Simulation summary

* U4Te3O4 in I4/mmm, +3% uniaxial strain along [001]: r²SCAN largest local spin magnetic moment μ_spin 2.548 Bohr magnetons
* Li₂MnSnSe₄ in I-4, +1.5% biaxial strain in the (110) plane: HSE largest local spin magnetic moment μ_spin 4.473 Bohr magnetons